According to DFT-HSE06, chalcopyrite MgGeAs2 has an effective mass of electrons of 0.10 m0.

At the DFT-r2SCAN level, RbCsKCu3P2 in No. 160 (superlattice, 1/1 stacking) shows an effective mass of electrons of 0.48 m0.

At the DFT-r2SCAN level, SrMg2AsP in No. 65 (superlattice, 1/1 stacking) shows an effective mass of electrons of 0.29 m0.

According to rSCAN, SrCaO2 in No. 166 (superlattice, 1/1 stacking) has an effective mass of electrons of 0.54 m0.

According to r2SCAN+rVV10, MgMnW2O8 in No. 3 (superlattice, 1/1 stacking) (remark: not the ground state) has an effective mass of electrons of 1.86 m0.

According to DFT-PBEsol, Pb3S2I2 in No. 12 has an effective mass of electrons of 0.30 m0.

According to DFT-r2SCAN, CsSrSb in No. 129 has an effective mass of electrons of 0.25 m0.

At the vdW-DF3-opt1 level, Bi2TaVO8 in No. 119 (superlattice, 1/1 stacking) (remark: doubtful) shows an effective mass of electrons of 2.08 m0.

At the DFT (LDA) level, CdZn5S6 in R3 shows an effective mass of electrons of 0.16 m0.

According to r2SCAN-L, GeSeS in No. 7 (superlattice, 1/1 stacking) has an effective mass of electrons of 0.82 m0.

According to TM, GeInBiSe in No. 156 (remark: doubtful) has an effective mass of electrons of 0.37 m0.

According to N12, Sr2GaNbO6 in Fm-3m has an effective mass of electrons of 1.28 m0.